Computed values

tetragonal GeSc2Te4 in I-4m2, (100) facet, 11.6-Å-thick slab; r²SCAN; ionization energy: 4.98 eV
orthorhombic Sr2Li2AsP in Pmc21; LDA; calculated band gap: 1.02 eV
rhombohedral Ga8ZnNi6 in R-3, (10-11) facet, 11.1-Å-thick slab; r²SCAN+rVV10; calculated band gap: 0.00 eV
YZrSb in I4/mmm, neutral Zr vacancy, 30-atom cell; PBEsol; density of states within about 0.4 eV of the Fermi level: 0.927 states/eV per atom
hexagonal MnHf6As2 in P-62m; HSE06 (remark: doubtful: it includes the strain energy of another functional's geometry); formation energy: -0.54 eV per atom
K2ZnBr4 in P21/m, Cu substituting for Zn, 12.5% Cu; PBEsol; calculated widest gap near the Fermi level: 3.037 eV; calculated gap between filled and empty levels: 0.101 eV
Mg2PtSn in P63/mmc, (11-20) surface, 11.5 Å film; AM05; work function: 3.82 eV
orthorhombic RhHfAs in Pnma, (010) facet, 7.8-Å-thick slab; HSE12s (remark: doubtful: it includes the strain energy of another functional's geometry); surface energy: 2.11 J/m²
orthorhombic PdNbSi in Pnma; rVV10; density of states within about 0.4 eV of the Fermi level: 0.569 states/eV per atom
Pt9Cu2In in P4/mmm, neutral Pt vacancy (site 3 of 4), 24-atom cell, from the pure elements; r²SCAN; formation energy: 1.56 eV
rhombohedral PbLi2F6 in R3, neutral lithium interstitial (Li_i), cell size N_atoms = 36; r²SCAN; net spin moment of the cell: 1 μB; largest spin moment on one atom: 0.215 μB
orthorhombic AlMgNa2F7 in Imma, neutral fluorine vacancy (V_F) (next to 2 Mg), cell size N_atoms = 44; PBEsol; net spin moment of the cell: 1 μB; largest spin moment on one atom: 0.028 μB
rhombohedral Co3Fe in R-3m, (11-20) facet, 4.9-Å-thick slab; HSE06; calculated band gap: 0.00 eV
tetragonal CuO in P42/mmc, manganese atom occupying a copper lattice site (Mn_Cu), site fraction 1/16; HISS; net spin moment of the cell: 4 μB; largest spin moment on one atom: 3.970 μB
monoclinic NbCrCa2O6 in P21/c; PET-OMat-S (machine-learned potential) (remark: not the ground state); volume: 12.0 Å³ per atom
BaAs3 in P21/c, (100) surface, 12.9 Å film; r²SCAN; electron affinity: 2.37 eV
WAl3 in Pmm2, neutral W vacancy, 32-atom cell; mBEEF; density of states within about 0.4 eV of the Fermi level: 0.276 states/eV per atom
rhombohedral Bi5InAu6 in R32; PBEsol (remark: doubtful); energy of mixing from AuBi and AuIn in the P63/mmc structure: 7.175 meV/atom
Al2MgO4 spinel in Fd-3m, germanium atom occupying an aluminum lattice site (Ge_Al), site fraction 1/16; HSE06 (remark: doubtful: it includes the strain energy of another functional's geometry); substitution energy: 6.53 eV
D019 Ir3Mo, (10-10) facet, 14.2-Å-thick slab; LDA; work function: 4.83 eV
La3ScO6 in Amm2; r²SCAN+D3(BJ); formation energy: -3.74 eV per atom
Mg6Ir2Ag in P-3m1, (11-20) surface, 6.8 Å film; LDA; work function: 3.64 eV
Y2C, (10-11) slab, approximately 9 Å thick; WC; density of states within about 0.2 eV of the Fermi level: 1.034 states/eV per atom
monoclinic Cd4Mg2Se2S3Te in Cm; PBEsol; volume: 26.7 Å³ per atom